- gas-phase dissociation YCp2(SiH3) → YCp2 + SiH3: ωB97M-V//ωB97X-D3(BJ) (remark: not checked against measurements) D_0 2.92 eV
- amorphous HfO<sub>2</sub> with 2 F substituted for each O at 7.5 per nm², from the bare surface, recoil ejection of HfF from the surface, kick along the outward normal to the group HfF as a whole, which has 6 Hf-F bonds to the surface and whose Hf lies 1.82 Å below the highest atom, 1.19 nm² cell at 0 K, one trajectory after a recoil of 8.571 eV: r²SCAN molecular dynamics (remark: may be off, as the trajectory didn't conserve energy well; a learned potential made the glass) HfF<sub>4</sub> desorption angle, measured from the normal as it comes clear 24 °, parallel kinetic energy E<sub>∥</sub> of HfF<sub>4</sub> on clearing the surface 0.07 eV, E<sub>kin</sub> (rot. + vib.) of the outgoing HfF<sub>4</sub> as it escapes the surface 0.77 eV, kinetic energy of the substrate when the HfF<sub>4</sub> group clears the surface 1.36 eV, largest displacement of any substrate atom when the HfF<sub>4</sub> fragment breaks free of the surface 3.59 Å
- cubic Y2O3 [Ia-3], Ge on Y's site next to a vacancy of O, charge -1, on the Y site with 6 O at 2.25 to 2.33 Å: DFT (r2SCAN) atoms-in-molecules (AIM) charge of one oxygen atom 2.3 Å from the defect's center -1.40 e, atoms-in-molecules (AIM) charge of one oxygen atom 2.4 Å from the defect's center -1.40 e, mean Bader charge per atom for 2 O atoms lying 2.9 Å from the defect center -1.44 e, atoms-in-molecules (AIM) charge of one yttrium atom 3.0 Å from the defect's center 2.08 e, mean Bader charge per atom for 2 Y atoms lying 3.1 Å from the defect center 2.13 e, atoms-in-molecules (AIM) charge of one oxygen atom 3.4 Å from the defect's center -1.47 e
- O_i near the a-Al<sub>2</sub>O<sub>3</sub>/a-SiO<sub>2</sub> interface, 2.7 Å into the amorphous Al2O3 from interface 1, bonded to 1 Al + 1 Si at charge 0, bonded to 3 Al at charge -2: hybrid DFT (HSE06) (remark: one site in one model; a metastable level; includes a wider rearrangement of the stack; not converged with the cell's size; its depth differs with its charge; this method missed its lab check; includes rebonding) vertical CTL (-1 → -2) referenced to the VBM of a-Al<sub>2</sub>O<sub>3</sub> 4.47 eV, Franck-Condon relaxation energy in charge state -2 after the vertical transition from -1 3.98 eV, ΔQ (-1/-2) 25.0 amu^½ Å
- rhodium (100) surface, bare before adsorption, with 13.9 × 10¹⁴ I atoms/cm² adsorbed, reaction I(g) → I(surface), 1.15 nm² cell: rev-vdW-DF2//r²SCAN+rVV10 (remark: r2SCAN+rVV10 missed its lab check; a rebuilt layer, which a real surface needn't reach; r2SCAN+rVV10's magnetism here may be an artefact) ΔE<sub>r</sub> averaged over coverage from 0 to this value -2.38 eV
- clean Mo(110), C atom (bonded to H, 2 C and Ru, and to Mo of the surface) of intact adsorbed (2,4-dimethylpentadienyl)(ethylcyclopentadienyl)ruthenium, coverage 0.89 per nm²: PBEsol ΔSCF on r²SCAN+rVV10 geometries (remark: its lab check passed, but had no case like this; partly dissociated, with a bond stretched by over 18%) binding energy of the C 1s photoemission line (zero at the Fermi level, calibrated using one measured line) 284.89 eV
- amorphous In-Zn-O with In:Zn = 1:2, O atom (bonded to 2 In and 2 Zn at 1.99 to 2.21 Å), defect-free, quenched sample 5: r²SCAN with semicore states (remark: such values missed their lab check; a learned potential made the glass) ¹⁷O quadrupole coupling constant (C_Q) 2.86 MHz
- amorphous In-Zn-O with In:Zn = 1:5, Zn atom (bonded to 4 O; to 5 O without the defect; 3.50 Å from the defect) at interstitial H (charge -1; as H on metal; nearest metals Zn at 1.7 Å, Zn at 1.7 Å, Zn at 2.6 Å, In at 2.6 Å and In at 3.3 Å): HSE06 on r²SCAN geometries (remark: such values missed their lab check; a learned potential made the glass; usually not the lowest form at this charge) ⁶⁷Zn NQCC (C_Q) 19.3 MHz
- amorphous Ga-Zn-O with Ga:Zn = 1:1, O atom (neighbours Ga at 1.89 Å (which has 5 O), Ga at 1.97 Å (4 O), Zn at 2.05 Å (4 O), Zn at 2.11 Å (4 O)), defect-free, quenched sample 7, 1 eV broadening, energy scale calibrated to ZnO's measured peak: r²SCAN with half a core hole (remark: not checked against measurements; a learned potential made the glass) O K-edge XANES peak cross-section (only peak) 1.31 Mb
- W<sub>2</sub>C [#162], gold diffusing by the vacancy mechanism, on W's site, paired with a vacancy of W: optB86b-vdW on r²SCAN geometries (remark: not checked against measurements) E<sub>b</sub>(solute–vacancy), with E<sub>b</sub> > 0 for attraction 0.57 eV
- amorphous In-Zn oxide (In:Zn = 1:3), Zn atom (bonded to 4 O; 3.16 Å from the defect) at an O vacancy with one H 3.0 Å away (charge -1; as H on metal; the missing O was bonded to 1 In and 3 Zn; the metals nearest to the vacant site are Zn at 1.4 Å, Zn at 1.5 Å, In at 2.1 Å, Zn at 2.5 Å and Zn at 3.2 Å): DFT (r2SCAN) (remark: not checked against measurements; a learned potential made the glass; it may ionize in a larger cell; metals trap two of the electrons, and in HSE06 such forms are almost never as stable as charge +1; without the cell's charged background, about 0.2 eV higher per unit of positive charge; with the core hole its sign may differ) Zn 1s binding energy shift without final-state effects, relative to the Zn average in the defect-free film -0.14 eV, initial-state zinc 1s core-electron binding energy minus that of the same atom without the defect -0.53 eV
- Ge–Ge bond cleavage in Ge(GeH<sub>3</sub>)<sub>2</sub>(OH)-GeH<sub>3</sub> (Ge cluster model) by H2O, assisted by H<sub>3</sub>PO<sub>4</sub>, in aqueous solution, 3 further explicit waters, etchant at 1 mol/L, direct path with no adduct: ωB97M-V/SMD//B3LYP-D4 (remark: this method missed its lab check; the change with temperature is unreliable; ωB97M-V's barriers for Ge and SiGe are far above those from measured etch rates) maximum Gibbs energy rise from the reactants or any minimum to a later transition state at 80 °C 155.3 kJ mol⁻¹, base-10 logarithm of the per-bond Eyring rate in s⁻¹ at 80 °C and an etchant concentration of 1 mol L⁻¹ -10.1, maximum Gibbs energy rise from the reactants or any minimum to a later transition state at 160 °C 172.3 kJ mol⁻¹, base-10 logarithm of the per-bond Eyring rate in s⁻¹ at 160 °C and an etchant concentration of 1 mol L⁻¹ -7.8
- 2H-WSe<sub>2</sub>, nitrogen-vacancy pair (N<sub>Se</sub>–V<sub>Se</sub>), 2H polytype, at the measured lattice, charge +1, C3v symmetry, local vibrational mode: the highest of 2, 2-fold degenerate: RPBE mode frequency (harmonic) 699 cm⁻¹
- monoclinic Ga<sub>2</sub>O<sub>3</sub>, sulfur-zinc pair (S<sub>O</sub>–Zn<sub>Ga</sub>), charge 0, spin 1/2, on the Ga site with 4 O at a mean 1.84 Å and the O site with 3 Ga at a mean 1.91 Å, about Cs symmetry, nucleus: O with 4 Ga at 1.88 to 2.10 Å, 2.96 Å from the atom with the most spin, mean of 2 alike: hybrid DFT (HSE06) (remark: this charge is never the stable one) principal component of A(¹⁷O) with the smallest absolute value 0.12 MHz, principal component of A(¹⁷O) with the second-largest magnitude -0.26 MHz, largest-magnitude principal value of the ¹⁷O hyperfine tensor -10.5 MHz, core spin-polarisation contribution to A<sub>iso</sub>(¹⁷O) 2.54 MHz
- O_i near the a-HfO<sub>2</sub>/a-InGaZn<sub>4</sub>O<sub>7</sub> interface, 4.3 Å into the amorphous HfO2 from interface 1, bonded to 2 Hf + 1 O at charge +2, bonded to 3 Hf at charge -2: hybrid DFT (HSE06) (remark: one site in one model; a metastable level; not converged with the cell's size; this method missed its lab check) -1/-2 trap level above the valence band edge of amorphous InGaZn<sub>4</sub>O<sub>7</sub> 1.48 eV, trap level (-1/-2) below E<sub>C</sub> of a-InGaZn<sub>4</sub>O<sub>7</sub> 0.99 eV, -1/-2 trap level above the valence band edge of amorphous HfO<sub>2</sub> 1.31 eV, trap level (-1/-2) below E<sub>C</sub> of a-HfO<sub>2</sub> 4.24 eV
- a free-standing (111) film of 5 cation layers cut from non-polar orthorhombic (Pbcn) Hf0.5Zr0.5O2, indexed on a 4.9 × 5.7 × 5.2 Å cell, Hf and Zr in alternate planes, with 1 HF taken up on each face per 48 Å² cell: r²SCAN+rVV10 (remark: not checked against measurements; it may have no barrier to the lower form; sensitive to the arrangement of H; only metastable) mean bond length of F bound to 1 cation (at the face with the higher vacuum level) 1.95 Å, mean Bader charge of F bound to 1 cation (at the face with the higher vacuum level) -0.73 e, average bond length of 2-fold coordinated O at the surface with the higher vacuum level 1.98 Å, average Bader charge of 2-fold cation-coordinated oxygen at the higher-vacuum-level surface -1.25 e, average bond length of 3-fold coordinated O at the surface with the higher vacuum level 2.12 Å, average Bader charge of 3-fold cation-coordinated oxygen at the higher-vacuum-level surface -1.35 e
- gaseous Mo(OSiH2OSiH2OSiH2OSiH2Cl)Cl4: ωB97X-D3(BJ) dipole moment μ 3.13 D
- amorphous InGaZnO<sub>4</sub> slab bearing 6.9 OH per square nanometer of surface, band of the Al-O stretch of O bonded to Al, Ga and In (mixed with the In-O stretch of O bonded to Al, Ga and In; one mode per cell) at the reacting site after the step O-AlMe(OiPr)* + H2O → O-Al(OH)(OiPr)* + CH4 (earlier: AlMe2(OiPr) monomer binds at O-H and loses Me as CH4), 1.2 nm² cell: DFT (PBEsol) (remark: such values missed their lab check in r2SCAN+rVV10; one small patch, and a learned potential made the glass; the product may have lower forms) harmonic normal-mode frequency 726 cm⁻¹
- the reaction IrF2* → IrF* + F* on Ir(100): harmonic transition-state theory on rev-vdW-DF2 (remark: this method missed its lab check on barriers) 200 °C forward rate constant, log10(k/s⁻¹) 11.1, 300 °C forward rate constant, log10(k/s⁻¹) 11.3, 400 °C forward rate constant, log10(k/s⁻¹) 11.5, log10(k<sub>rev</sub>/s⁻¹) at 300 °C, per site at unit coverages 6.0
- amorphous InGaZnO_x (In/Ga/Zn molar ratio 10/1/1), O atom (bonded to 1 In and 2 Ga at 1.82 to 2.10 Å), defect-free, quenched sample 6: LAK on r²SCAN geometries (remark: such values missed their lab check; a learned potential made the glass) ¹⁷O quadrupole coupling constant (C_Q) 6.12 MHz
- monoclinic ZrO<sub>2</sub> [#14], platinum replacing zirconium (Pt<sub>Zr</sub>), charge -3, spin 1/2, about C1 symmetry, nucleus: Zr with 7 O at 2.08 to 2.31 Å and 1 Pt at 2.79 Å, 2.79 Å from the atom with the most spin: r²SCAN on HSE06 geometries (remark: not checked against measurements; this charge is never the stable one) e²qQ/h (⁹¹Zr) 17.3 MHz
- reaction of the HF<sub>2</sub>⁻ anion with WO<sub>2</sub>(OH)–OWO<sub>2</sub>OH (model compound for WO<sub>3</sub>) that cleaves the W–O linkage in water, 2 further explicit waters, etchant at 1 mol/L, a path on which the metal first binds the new group: PBE0-D3(BJ)/SMD//B3LYP-D4 (remark: this method missed its lab check; includes the metal's uptake of water; the metal may hold too few waters; forms with a further bridge, which can be much lower, were left out) relative Gibbs energy of the pre-reactive complex (25 °C, separated reactants as zero) -40.9 kJ mol⁻¹, Gibbs free energy of the first transition state (W-F bond formation) relative to the separated reactants at 25 °C -23.1 kJ mol⁻¹, Gibbs free energy at 25 °C of intermediate Int1 (after the metal binds a new ligand other than water, before bond cleavage) referenced to the infinitely separated reactants -58.0 kJ mol⁻¹, G<sub>rel</sub> of the second TS (H transfer and W–F bond formation, 25 °C, zero at the isolated reactants) -32.4 kJ mol⁻¹, relative Gibbs energy ΔG of INT2 (bond uncleaved, incoming non-water group bound to the metal, 25 °C, separated reactants as zero) -73.6 kJ mol⁻¹, ΔG of the product complex vs. separated reactants (25 °C) -54.6 kJ mol⁻¹
- amorphous In-Ga-Zn oxide (In:Ga:Zn = 3:2:1), O atom (bonded to 2 In, 1 Ga and 1 Zn at 1.88 to 2.44 Å), defect-free, quenched sample 5: LAK on r²SCAN geometries (remark: such values missed their lab check; a learned potential made the glass) ¹⁷O quadrupole coupling constant (C_Q) -3.33 MHz
- Mg atom occupying an Ru site in amorphous Ru<sub>80</sub>P<sub>20</sub>, mean over sites: DFT (r2SCAN) (remark: not checked against measurements; a learned potential made the glass) substitution energy relative to bulk Mg and bulk Ru -0.33 eV